DFT results

gaseous AlH(NMe2), name: (dimethylamido)hydridoaluminium by ωB97M-V//ωB97X-D3(BJ) -> Al 3p character of the vertically ionized orbital 46 %, Al 3s character of the vertically ionized orbital 30 %, H 1s character of the vertically ionized orbital 12 %, proportion of the orbital vacated on vertical ionisation lying outside the occupied shells of the free atoms 6 %, r.m.s. radius of the orbital that loses an electron on vertical ionisation 1.7 Å